Simulation summary

Formula, Space group, System, Theory, Remark, Result
amorphous InGaZnO4 of low density (5.53 g/cm³), -, "O atom (bonded to 1 In, 1 Ga and 1 Zn; 2.98 Å from the defect) at an O vacancy (charge +2; the missing O was bonded to 3 Ga and 1 Zn; nearest metals Ga at 2.1 Å, Zn at 2.3 Å, Ga at 2.4 Å, Ga at 2.4 Å and Ga at 3.1 Å)", LAK on r2SCAN geometries, such values missed their lab check; a learned potential made the glass, quadrupole coupling C_Q of ¹⁷O 5.34 MHz
2-atom Mo cluster on Si(100)-(2×1):Cl with one Cl on each dimer atom, -, "most stable structure found, including reactions with the surface", PBEsol, "the same calculation in r2SCAN+rVV10 missed its lab check; an atom lies within the surface; may include a change of the surface itself; includes the cost of raising sunken adatoms to the surface; it reacts with the surface, and a lower structure may well be missing", binding energy per atom against isolated adatoms (positive if bound) 0.56 eV
purple plague (AuAl2), No. 225, "CaF2-type, under uniaxial tensile stress along [110]", r²SCAN, -, "transverse strain (perpendicular to the load and to [001], at 15% tensile strain) -0.7 %; transverse strain (perpendicular to the load and to [001], at 17.5% tensile strain) -1.0 %; transverse strain (perpendicular to the load and to [001], at 20% tensile strain) -1.3 %; transverse strain (perpendicular to the load and to [001], at 22.5% tensile strain) -1.7 %; transverse strain (perpendicular to the load and to [001], at 25% tensile strain) -2.3 %"
third transition state in the aqueous cleavage of the Ga-O bond of [Ga(OH)3-OSi(OH)3]⁻ (a cluster model of a silicate of Ga) by H2O2 (keeping its O-O bond), -, "3 further explicit waters, etchant at 1 mol/L, a path on which the metal first binds the new group; at this point: Ga-O breaks", B3LYP-D4/C-PCM, -, Ga-O distance (bond to the leaving group) 2.685 Å; magnitude of the imaginary frequency 32 cm-1
bare (0001) β-Si3N4, -, "C atom (bonded to 2 C and O, and to N of the surface) of intact adsorbed acetylacetone (enol), θ = 0.67 nm⁻²", HSE06 ΔSCF on r2SCAN+rVV10 geometries, "its lab check passed, but had no case like this; the surface is metastable, as it has a lower form; at best metastable, as a reacted form is lower", "core-level C 1s binding energy (from the vacuum level of the adsorbate-free surface, calibrated to one measured line) 293.94 eV"
"breakup of surface-bound SiHI2 into surface-bound SiHI and I fragments on (021)-oriented, Si-terminated C49 TiSi2 (crystal axes chosen so that a < c < b)", -, -, harmonic transition-state theory on optB88-vdW//rev-vdW-DF2, the same calculation in rev-vdW-DF2 missed its lab check on barriers; the surface itself rearranges; the saddle has no imaginary mode on a rigid slab, log10 of the forward rate constant in s⁻¹ (200 °C) 12.2; log10 of the forward rate constant in s⁻¹ (300 °C) 12.2; log10 of the forward rate constant in s⁻¹ (400 °C) 12.3
adsorbed NH on the Al/Co-terminated (110) surface of CoAl, -, surface cell area 0.91 nm², r2SCAN+rVV10//rev-vdW-DF2, "not checked against measurements; the surface itself rearranges; the energy of spin polarization is rev-vdW-DF2's; may be far too high, as forms that rebuild the surface were set aside; the slab's lower magnetic state isn't used", "mean formation energy per adsorbate (15.4 per nm², against NH3(g) and H2(g)) 0.29 eV"
a-InGaZnO (In:Ga:Zn = 1:1:4), -, "Zn atom (neighbours O at 1.94, 1.94 and 1.95 Å; H at 1.72 Å; nearest metal Zn at 3.00 Å; 1.72 Å from the defect) at interstitial H (charge 0; as H on metal; nearest metals Zn at 1.7 Å, Zn at 1.8 Å, Ga at 3.1 Å, Ga at 3.2 Å and Zn at 3.7 Å)", r²SCAN, a learned potential made the glass; the structure isn't a minimum in HSE06; the isotropic part lacks core polarization; this form is never the stable one in HSE06, isotropic ⁶⁷Zn hyperfine coupling 7.5 MHz; principal ⁶⁷Zn hyperfine value (smallest in size) 1.1 MHz; principal ⁶⁷Zn hyperfine value (middle in size) -6.0 MHz; principal ⁶⁷Zn hyperfine value (largest in size) 27.3 MHz
"amorphous TiO2 with 4.1 OH per nm², carrying the product of O-H* + MoF6 → O-MoF5* + HF (with that O pulled off the surface in the product's settled form)", -, "H2 adsorbed, 1.46 nm² cell", transition-state theory on r2SCAN+rVV10, not checked against measurements; one patch of a glass that a learned potential made; the precursor's own reaction is doubtful; the reference surface relaxed to a lower form, log10 of the prefactor of molecular desorption in s⁻¹ (250 °C) 11.5; log10 of the rate constant of molecular desorption in s⁻¹ (150 °C) 12.2; log10 of the rate constant of molecular desorption in s⁻¹ (250 °C) 12.1; log10 of the rate constant of molecular desorption in s⁻¹ (350 °C) 12.0; log10 of the rate constant of molecular desorption in s⁻¹ (450 °C) 11.9
"(1,5-cyclooctadiene)(ethylcyclopentadienyl)iridium adsorbed on α-cristobalite SiO2(101) with 4.9 single silanols per nm²", -, associative (non-dissociative) adsorption at 0.61 nm⁻², rev-vdW-DF2//r2SCAN+rVV10, the same calculation in r2SCAN+rVV10 missed its lab check, adsorption energy (negative if bound) -0.90 eV
extra Co atom in amorphous hydrogenated SiC (SiC:H) containing 42% H, -, "charge state +1, E_F at midgap, averaged over the lowest-energy site of each cell", r2SCAN+rVV10 on r2SCAN geometries, not checked against measurements; the glass is a bond-switching model, solution energy (against bulk Co) 2.23 eV; solution energy (against a free Co atom) -2.66 eV
bare TiN(100), -, "reaction WF6 → WF5* + F* at a full inhibitor layer of aniline (bound by aniline → C6H6N* + ½ H2; 4.5 per nm²), less one molecule per cell,, 1.78 nm² cell, gas at 10 Pa", transition-state theory on r2SCAN+rVV10, "not checked against measurements; from a constrained structure, not a true saddle; the rate leaves out the wait in a deeper state, so may be far too fast; the top may be a constrained point on the way into the layer; with estimated vibrations", log10 of the reverse rate constant in s⁻¹ (400 °C) -11.2; log10 of the reaction probability per collision (400 °C) -0.9
the gas-phase ion-pair formation e⁻ + GeH2Et2 → GeHEt2⁺ + H⁻ + e⁻, -, -, r2SCAN-D4//ωB97X-D3(BJ), not checked against measurements, thermochemical threshold energy at 0 K 9.45 eV
interstitial O in amorphous In-Ga-Zn oxide (In:Ga:Zn = 3:1:2), -, "at a site where it rests at charge 0 as a peroxide ion, with O bonded to Ga at 1.89 Å, In at 2.25 Å, and O bonded to In at 2.29 Å, In at 2.31 Å", HSE06 (relaxed in HSE06), "a learned potential made the glass; not checked against measurements, and a related check on crystals missed; one site in one model; a lower form of another sort isn't counted", transition level below conduction band (0/-1) -0.17 eV; transition level below conduction band (-1/-2) 1.71 eV; transition level above valence band (0/-1) 2.39 eV; transition level above valence band (-1/-2) 0.51 eV
reaction cyclo[C(CH2CH3)CH2CH2CHCH]* → EtCpH* + H* on Ru(10-11), -, EtCpH: 1-ethylcyclopentadiene, optB88-vdW//rev-vdW-DF2, the same calculation in rev-vdW-DF2 missed its lab check, activation barrier from the adsorbed reactant 0.14 eV
rock-salt scandium nitride, No. 225, -, RPBE//rev-vdW-DF2, not checked against measurements, harmonic enthalpy of formation at 298 K (from solid Sc and N2 gas at 1 bar) -1.716 eV/atom